DFT results

compound  symmetry  functional  absorption of a small sphere in water (400 to 700 nm) [μm²/μm³]  absorption of a small sphere in water (700 to 1350 nm) [μm²/μm³]
Ta3VRu2  Cmmm  r2SCAN meta-GGA  9.9  3.0
AlNi₂Si  P2₁  r2SCAN meta-GGA  13  4.5
Ta₂TiIn₂S₆  C2/m  r2SCAN meta-GGA  17  7.1
AuRh₆Hf₅  Immm  r2SCAN meta-GGA  13  6.2
SnAgLa  P6₃mc  r2SCAN meta-GGA  16  2.7
SnGaS₂  I4/mcm  r2SCAN meta-GGA  16  6.6
AuSb₂As₂  C2/m  r²SCAN+rVV10  6.8  1.7
Mo₃Ta  Imma  r2SCAN meta-GGA  10  3.7